MACE-MPA-0 (machine-learned potential) predicts that a neutral vacant Ga site (VGa) (3-fold site) in Ga2CS [No. 156] (+2% biaxial strain in the (0001) plane of the ordered structure, 36-atom supercell, referenced to the pure elements) has a ΔE_f of 2.41 eV. SevenNet-0 (machine-learned potential) predicts that a neutral vacant Au site (VAu) in AuIn4 [No. 139] (25-atom cell, In-rich growth conditions) has a ΔE_f of -0.48 eV. GGA-PBEsol predicts that a neutral Ni antisite on the Co site (NiCo) in Co3NiFe8 [No. 221] (24-atom host supercell, chemical potentials taken from the elemental phases) has a ΔE_f of 0.01 eV. revTPSS predicts that a neutral Al antisite on the In site (AlIn) in InAl3AsPSb2 [No. 25] (32-atom host supercell, chemical potentials taken from the elemental phases) (remark: doubtful: it includes the strain energy of another functional's geometry) has a ΔE_f of -0.45 eV.